First-principles data

1. AgAl6CuNi2 (P3m1), (11-20) facet, 4.1 Å film: HSE06 workfunction 4.56 eV
2. O2ZnZr4 (P21/m), neutral missing zinc atom, 28-atom cell: HSE06 density of states within about 0.4 eV of the Fermi energy 0.395 states/eV per atom
3. Ir2MgSn2 (P-3m1): vdW-DF-cx computed VBM–CBM gap 0.00 eV
4. AgCoCu (P2/m): HSE06 magnetization M 0.72 μ_B/atom
5. SnTe (P-3m1): HISS density of states within about 0.4 eV of the Fermi energy 0.131 states/eV per atom
6. Ba2NiPt (R3m): PBEsol magnetization M 0.03 μ_B/atom
7. AlLa6Sb2 (P-62m): r2SCAN+D3(BJ) cell volume per atom 32.0 Å3/atom
8. ordered Sn0.375Ge0.625 (Cm), substitutional aluminum impurity at the tin site (site 3 of 3), 1 in 12: LAK density of states within about 0.4 eV of the Fermi energy 0.115 states/eV per atom